Simulation summary

With PET-OMat-S (machine-learned potential), we obtain for the (11$\bar{2}$0) surface of Co$_2$PtTe$_6$ (P$\bar{3}$1m, #162) (slab thickness = 13.4 Å) a surface energy of 0.6 J m⁻².
With vdW-DF2, we obtain for Fr$_2$AsP$_2$ (Fmmm, #69) a calculated widest gap in the density of states around E$_F$ of 0.558 eV and a calculated gap between the highest occupied and lowest unoccupied levels of 0.558 eV.
With HSE12s, we obtain for the (010) surface of Sr$_3$Ir$_2$Ga$_4$ (C2/m, #12) (slab thickness = 6.7 Å) a calculated VBM–CBM gap of 0.0 eV.
Calculations on C14 Laves phase ScTc2 (P63/mmc) with HSE12 yield a density of electronic states g(E) within roughly 0.4 eV on either side of the Fermi level of 0.610 states/eV per atom.
Calculations on the (110) surface of CaY$_2$Ru (P4/mmm, #123) (slab thickness = 4.8 Å) with HSE06 hybrid DFT (remark: doubtful: it includes the strain energy of another functional's geometry) yield a surface energy of 0.9 J m⁻².
With HSE06 hybrid DFT, we obtain for CsKSiF$_2$Br$_2$Cl$_2$ (F222, #22) a volumetric mass density of 2.973 g/cm3, a mean NN distance of 2.375 Å, a lattice parameter a of 9.747 Å, a lattice parameter b of 10.14 Å, a c-axis lattice parameter of 10.60 Å and a mean interatomic distance between cesium and its 12 nearest neighbouring atoms of 3.631 Å.
Calculations on the (110) surface of NbP2 (C2/m) (12.0 Å film) with r2SCAN meta-GGA yield a mean NN distance of 2.428 Å, a film thickness t from the outermost nuclear positions of 11.18 Å and a minimum atomic pair distance r$_{min}$ of 2.172 Å.
With PET-OMat-S (machine-learned potential), we obtain for a neutral zinc vacancy (V$_{\mathrm{Zn}}$) (site 1 of 5) in Mg$_2$Zn$_5$S$_7$ (R3m, #160) (vs. pure elements, 42 atoms/cell) an E$_{form}$ of 4.0 eV.
Calculations on gallium-site germanium (Ge$_{\mathrm{Ga}}$) (site 4 of 4) in Ga$_4$SeS$_3$ (P$\bar{6}$m2, #187) (substituted fraction x = 1/24) with DFT-LDA (remark: doubtful) yield a total magnetization of the cell of 0.246 μ_B and a largest local spin magnetic moment μ$_{spin}$ of 0.035 μ_B.
Calculations on the (101) surface of Ru$_4$RhAl$_5$ (P4/mmm, #123) (slab thickness = 8.7 Å) with HSE06 hybrid DFT yield a calculated VBM–CBM gap of 0.0 eV.
With HSE06 hybrid DFT, we obtain for phosphorus-site tin (Sn$_{\mathrm{P}}$) (site 1 of 3) in In$_7$P$_6$As (P1, #1) (substituted fraction x = 1/18) (remark: doubtful: the run may have ended in a false, metastable or unconverged electronic or spin state) a calculated gap between the highest occupied and lowest unoccupied levels of 0.000 eV.
With HSE12s, we obtain for the (0001) surface of Pt$_3$Sn (P6$_3$/mmc, #194) (slab thickness = 4.6 Å) an E$_{vac}$ − E$_F$ of 5.2 eV.
With DFT (PBEsol), we obtain for Ba$_3$In$_2$O$_4$S$_2$ (I4/mmm, #139) a ΔE$_f$ of -2.0 eV atom⁻¹.
With r2SCAN meta-GGA, we obtain for vanadium substituting for titanium in tetragonal BaTiN2 (No. 129) (substituted fraction x = 1/8) a lattice parameter a of 3.980 Å, a c-axis lattice parameter of 8.012 Å, a mean dopant–nearest-neighbour distance of 1.711 Å and a lattice volume change on a per-atom basis of -0.609 %.
Calculations on CoFe (P$\bar{3}$m1, #164) with DFT (PBEsol) yield a density of electronic states g(E) within roughly 0.4 eV on either side of the Fermi level of 0.815 states/eV per atom, a spin polarisation in the vicinity of the Fermi level of -50.83 % and a largest local spin magnetic moment μ$_{spin}$ of 2.722 μ_B. When Fe0.5Co0.5 (B2, Pm-3m) is measured, the ordered moment is 3 μB (for Fe, ordered alloy, approximate value, polarised neutron diffraction).
Calculations on Zr3Co2Cu3 (P-62m) with DFT (PBEsol) yield a lowest Γ-point phonon frequency excluding acoustic modes (imaginary reported as negative) of 95.23 cm^-1.
With PET-OMat-S (machine-learned potential), we obtain for the (110) surface of SrNiIn$_4$ (Cmcm, #63) (slab thickness = 12.9 Å) a surface energy of 0.6 J m⁻².
With DFT (PBEsol), we obtain for RuBi$_2$ (Pnnm, #58) a density of electronic states g(E) within roughly 0.4 eV on either side of the Fermi level of 0.432 states/eV per atom, a shear modulus (VRH average) of 59.57 GPa, an E$_{VRH}$ of 150.6 GPa, a Poisson's ratio (Voigt–Reuss–Hill average) of 0.264, a longitudinal acoustic velocity (polycrystalline average) of 3.899 km s⁻¹ and a S-wave velocity of the polycrystalline material of 2.207 km s⁻¹.
With r2SCAN meta-GGA, we obtain for In substituting for Ga in Ga2Al2AsSb3 (P-4m2) (1 in 8) a substitution energy E$_{sub}$ of 0.0 eV.
Calculations on a neutral barium vacancy (V$_{\mathrm{Ba}}$) (site 3 of 3) in Ba$_4$SeTe$_3$ (Pmmm, #47) (calculated in a cell of 32 atoms) with r²SCAN+D3(BJ)-ATM (remark: doubtful: the moment doesn't fit the electron count, so bands are partly filled on this k-mesh) yield a total magnetization of the cell of 1.531 μ_B and a largest local spin magnetic moment μ$_{spin}$ of 0.336 μ_B.
Calculations on oxygen-site nitrogen (N$_{\mathrm{O}}$) in WTlOBr$_4$ (P$\bar{1}$, #2) (substituted fraction x = 1/4) with r2SCAN meta-GGA yield a density of electronic states g(E) within roughly 0.4 eV on either side of the Fermi level of 0.528 states/eV per atom.
Calculations on neutral argon at an interstitial site (Ar$_{\mathrm{i}}$) in Y$_6$P$_5$As (C2/m, #12) (vs. pure elements, 36 atoms/cell) with r²SCAN+D3(BJ)-ATM yield an E$_{form}$ of 6.7 eV.
Calculations on the (110) surface of ZrIrNiAl (F$\bar{4}$3m, #216) (slab thickness = 4.4 Å) with BEEF-vdW yield an E$_{vac}$ − E$_F$ of 4.0 eV.
With r2SCAN meta-GGA, we obtain for the (100) surface of YSc$_2$ZrSb$_2$ (I4mm, #107) (slab thickness = 8.3 Å) an E$_{vac}$ − E$_F$ of 3.4 eV.